{"compound": "Ru", "space_group": "P63/mmc", "system": "Cu on one Ru site paired with F displaced from the center of a second, vacant Ru site, 96-site supercell", "method": "RPBE on rescaled r2SCAN geometries", "remark": "not checked against measurements; may include binding to the vacancy beside F; only an order of magnitude, with no vibrational entropy", "log10 of the equilibrium pairing constant (the pairs' concentration over the product of the lone atoms', all per host atom, in dilute solution at 100 °C)": 7.2, "log10 of the equilibrium pairing constant (the pairs' concentration over the product of the lone atoms', all per host atom, in dilute solution at 400 °C)": 4.2}
{"compound": "Al", "space_group": "Fm-3m", "system": "substitutional Ru-Ru pair on Al sites, 108-site supercell", "method": "PBEsol on rescaled r2SCAN geometries", "remark": "not checked against measurements; the interaction reaches far, so further shells and periodic images may matter; may not be converged with the k-mesh; only an order of magnitude, with no vibrational entropy", "log10 of the equilibrium pairing constant (the pairs' concentration over the product of the lone atoms', all per host atom, in dilute solution at 100 °C)": 2.4, "log10 of the equilibrium pairing constant (the pairs' concentration over the product of the lone atoms', all per host atom, in dilute solution at 400 °C)": 1.9}
{"compound": "Cu", "space_group": "Fm-3m", "system": "Al-Mo pair (Al on Cu's site and Mo on Cu's site), 108-site supercell", "method": "PBEsol on rescaled r2SCAN geometries", "remark": "not checked against measurements; may not be converged with the k-mesh; only an order of magnitude, with no vibrational entropy", "log10 of the equilibrium pairing constant (the pairs' concentration over the product of the lone atoms', all per host atom, in dilute solution at 100 °C)": 2.3, "log10 of the equilibrium pairing constant (the pairs' concentration over the product of the lone atoms', all per host atom, in dilute solution at 400 °C)": 2.0}